Simulation summary

Formula; Symmetry; Method; Remark; ΔH_mix relative to Mg₃P₂ (Pn3̄m) and Mg₃As₂ (Pn3̄m) [meV/atom]
rhombohedral ordered Mg₃As₀.₅P₁.₅; R3̄m; GGA-PBEsol; doubtful: the cell and its end members may not have kept one structure; 0.719